{"compound": "Pb2ZrSnO6", "space_group": "Pmm2", "method": "vdW-DF-cx", "average volume per atom [Å^3/atom]": 14.4}
{"compound": "orthorhombic ordered GaP₀.₅As₀.₅", "space_group": "Pmn2₁", "system": "+2% biaxial strain in the (001) plane", "method": "GGA-PBEsol", "largest As–ligand distance in the first coordination shell [Å]": 2.467, "ε_zz (z normal to the (001) plane) [%]": -1.845}
{"compound": "trigonal ordered SnS₁.₅Se₀.₅", "space_group": "P3m1", "method": "LDA", "remark": "doubtful: it includes the strain energy of another functional's geometry", "E_f [eV per atom]": -0.45}
{"compound": "SrCaZr2O6", "space_group": "Imm2", "method": "TASK", "calculated VBM–CBM gap [eV]": 5.00}